Calculations on ordered AlP0.75As0.25 [R3m, rhombohedral] with WC yield a hole mass (harmonic mean over directions) of 0.382 m_e.
Calculations on CsInOS [Pmm2, orthorhombic] (at 4.5 gigapascals) with MACE-MPA-0 (machine-learned potential) yield a volume of 25.4 Å³ per atom.